Simulation summary

According to DFT (r2SCAN), Sc migration by the vacancy mechanism in RuTi (Pm-3m) (on Ti's site, paired with a vacancy of Ti) (remark: not checked against measurements) has a vacancy–solute binding energy, positive for attraction of -0.07 eV.